When the vacancy-Mg pair (V_O–Mg_Zr) in baddeleyite (ZrO2) (charge +1, spin 1/2, on the O site with 3 Zr at a mean 2.09 Å, about C1 symmetry, nucleus: Mg with 6 O at 2.06 to 2.19 Å, part of the defect, 2.19 Å from the atom with the most spin) is calculated with r²SCAN on HSE06 geometries (remark: this charge is never the stable one; the isotropic part lacks core polarization), the isotropic part of the ²⁵Mg hyperfine tensor is 2.38 MHz and the axial component b of the ²⁵Mg hyperfine tensor (A_∥ = A_iso + 2b) is -0.28 MHz.
When the Mg-Fe pair (Mg_Ga–Fe_Ga) in hexagonal GaN (charge -1, spin 5/2, about Cs symmetry, nucleus: Mg with 4 N at 2.03 to 2.05 Å, part of the defect, 3.16 Å from the atom with the most spin) is calculated with PBEsol on HSE06 geometries (remark: the isotropic part lacks core polarization), the isotropic part of the ²⁵Mg hyperfine tensor is -0.53 MHz and the axial component b of the ²⁵Mg hyperfine tensor (A_∥ = A_iso + 2b) is -0.17 MHz.
We ran HSE06 on Ge at the Mg position in periclase (MgO) (charge +1, spin 1/2, about Oh symmetry, nucleus: Mg with 6 O at 2.07 to 2.13 Å, 3.01 Å from the atom with the most spin, mean of 12 alike) (remark: this charge is never the stable one; the isotropic part lacks core polarization) and found that its isotropic part of the ²⁵Mg hyperfine tensor is 0.43 MHz and its axial component b of the ²⁵Mg hyperfine tensor (A_∥ = A_iso + 2b) is -0.08 MHz.
We ran HSE06 on the Mg-Be pair (Mg_C–Be_C) in C in No. 227 (charge 0, spin 1, about C3v symmetry, nucleus: Mg with 1 Be at 1.90 Å and 6 C at 2.00 to 2.18 Å, part of the defect, 2.0 Å from the atom with the most spin) (remark: the isotropic part lacks core polarization) and found that its isotropic part of the ²⁵Mg hyperfine tensor is 12.7 MHz and its axial component b of the ²⁵Mg hyperfine tensor (A_∥ = A_iso + 2b) is 1.61 MHz.
When the Ta-Mg pair (Ta_Hf–Mg_Hf) in ZrHfO4 in No. 7 (polar orthorhombic phase, Hf and Zr in alternate (001) planes, charge 0, spin 1/2, about C1 symmetry, nucleus: Mg with 6 O at 2.08 to 2.29 Å, part of the defect, 2.1 Å from the atom with the most spin) is calculated with DD-PBE0 on HSE06 geometries (remark: the isotropic part lacks core polarization), the isotropic part of the ²⁵Mg hyperfine tensor is 2.70 MHz and the axial component b of the ²⁵Mg hyperfine tensor (A_∥ = A_iso + 2b) is -0.25 MHz.
We ran DD-PBE0 on HSE06 geometries on the H-Mg pair (H_i–Mg_Ti) in rutile TiO2 (charge 0, spin 1/2, about C1 symmetry, nucleus: Mg with 6 O at 2.02 to 2.09 Å, part of the defect, 2.09 Å from the atom with the most spin) (remark: this charge is never the stable one; the isotropic part lacks core polarization) and found that its isotropic part of the ²⁵Mg hyperfine tensor is 1.97 MHz and its axial component b of the ²⁵Mg hyperfine tensor (A_∥ = A_iso + 2b) is -0.27 MHz.
When the Mg-F pair (Mg_Si–F_C) in 4H-SiC (4H polytype, charge 0, spin 1/2, on the hexagonal site of C and the quasi-cubic site of Si, about C1 symmetry, nucleus: Mg with 1 F at 2.06 Å and 3 C at 2.06 to 2.07 Å, part of the defect, 3.26 Å from the atom with the most spin) is calculated with PBEsol on HSE06 geometries (remark: this charge is never the stable one; the isotropic part lacks core polarization), the isotropic part of the ²⁵Mg hyperfine tensor is -1.73 MHz and the axial component b of the ²⁵Mg hyperfine tensor (A_∥ = A_iso + 2b) is -0.60 MHz.
We ran DD-PBE0 on HSE06 geometries on Mg on Al's site next to Mg on Al's site in θ-Al2O3 in C2/m (charge +1, spin 3/2, on the Al site with 4 O at a mean 1.77 Å and the Al site with 6 O at a mean 1.93 Å, about C1 symmetry, nucleus: Mg with 6 O at 1.96 to 2.12 Å, part of the defect, 2.06 Å from the atom with the most spin) (remark: the isotropic part lacks core polarization) and found that its isotropic part of the ²⁵Mg hyperfine tensor is 0.73 MHz and its axial component b of the ²⁵Mg hyperfine tensor (A_∥ = A_iso + 2b) is -0.11 MHz.
When the Nb-Mg pair (Nb_Hf–Mg_Hf) in m-HfO2 (charge -2, spin 1/2, about C1 symmetry, nucleus: Mg with 6 O at 2.05 to 2.28 Å, part of the defect, 3.78 Å from the atom with the most spin) is calculated with PBEsol on HSE06 geometries (remark: the isotropic part lacks core polarization), the isotropic part of the ²⁵Mg hyperfine tensor is -1.29 MHz and the axial component b of the ²⁵Mg hyperfine tensor (A_∥ = A_iso + 2b) is -0.14 MHz.
We ran DD-PBE0 on HSE06 geometries on Mg on Ge's site in α-quartz GeO2 in P3121 (charge -1, spin 1/2, about C2 symmetry, nucleus: Mg with 4 O at 1.87 to 1.97 Å, part of the defect, 1.96 Å from the atom with the most spin) (remark: the isotropic part lacks core polarization) and found that its isotropic part of the ²⁵Mg hyperfine tensor is 4.57 MHz and its axial component b of the ²⁵Mg hyperfine tensor (A_∥ = A_iso + 2b) is 0.11 MHz.
When Mg on Al's site next to Zn on Al's site in wurtzite AlN in P63mc (charge 0, spin 1, about Cs symmetry, nucleus: Mg with 4 N at 2.00 to 2.06 Å, part of the defect, 2.06 Å from the atom with the most spin) is calculated with HSE06 (remark: the isotropic part lacks core polarization), the isotropic part of the ²⁵Mg hyperfine tensor is 2.42 MHz and the axial component b of the ²⁵Mg hyperfine tensor (A_∥ = A_iso + 2b) is -0.52 MHz.
When the Mg-Mg pair (Mg_Si–Mg_Si) in alpha-quartz SiO2 in No. 154 (charge -1, spin 1/2, about C1 symmetry, nucleus: Mg with 4 O at 1.83 to 2.25 Å, part of the defect, 2.25 Å from the atom with the most spin) is calculated with DD-PBE0 on HSE06 geometries (remark: the isotropic part lacks core polarization), the isotropic part of the ²⁵Mg hyperfine tensor is 1.56 MHz and the axial component b of the ²⁵Mg hyperfine tensor (A_∥ = A_iso + 2b) is -0.28 MHz.
We ran DD-PBE0 on HSE06 geometries on the Mg-Ag pair (Mg_Zn–Ag_Zn) in wurtzite ZnO (charge 0, spin 1/2, about C1 symmetry, nucleus: Mg with 4 O at 1.92 to 1.96 Å, part of the defect, 3.37 Å from the atom with the most spin) (remark: the isotropic part lacks core polarization) and found that its isotropic part of the ²⁵Mg hyperfine tensor is 0.63 MHz and its axial component b of the ²⁵Mg hyperfine tensor (A_∥ = A_iso + 2b) is -0.12 MHz.
We ran r²SCAN on HSE06 geometries on the Mg-C pair (Mg_Ga–C_O) in β-Ga2O3 (charge 0, spin 1/2, on the O site with 3 Ga at a mean 1.91 Å and the Ga site with 6 O at a mean 2.00 Å, about C1 symmetry, nucleus: Mg with 5 O at 1.98 to 2.10 Å, part of the defect, 2.74 Å from the atom with the most spin) (remark: the isotropic part lacks core polarization) and found that its isotropic part of the ²⁵Mg hyperfine tensor is -3.15 MHz and its axial component b of the ²⁵Mg hyperfine tensor (A_∥ = A_iso + 2b) is -0.69 MHz.
When the H-Mg pair (H_i–Mg_B) in zinc-blende BN (charge +1, spin 1/2, about Cs symmetry, nucleus: Mg with 4 N at 1.83 to 1.86 Å, part of the defect, 1.86 Å from the atom with the most spin) is calculated with r²SCAN on HSE06 geometries (remark: probably depends on the cell's size; the isotropic part lacks core polarization), the isotropic part of the ²⁵Mg hyperfine tensor is 5.07 MHz and the axial component b of the ²⁵Mg hyperfine tensor (A_∥ = A_iso + 2b) is -2.14 MHz.